Compound; Symmetry; Method; Modulus of elasticity in shear [GPa]; Young's modulus E [GPa]
ZnMn2S4; Fd-3m; DFT-r2SCAN; 16; 45
PbMg8; I4/mmm; DFT-r2SCAN; 20; 52
IrNb3; Pm-3n; r²SCAN+rVV10; 114; 294
Ir2MoTi3; P-3m1; DFT-r2SCAN; 119; 305